crystal, symmetry, case, functional, remark, heat of formation [eV per atom]
Ga3AlO6, #146, -, GGA-PBEsol, -, -2.22
ScGeSbTe4, #160, "atomically thin sheet, thickness 1 layer", LDA, -, -0.29
BaNaP, #189, -, r²SCAN, -, -0.98
Si5GeN8, #166, -, GGA-PBE, doubtful, -0.74